GeCSi14 (space group Pm) was studied in PBE, where its ΔE_mix vs. Pm CSi7 and Pm GeSi7 equals 20.28 meV atom⁻¹.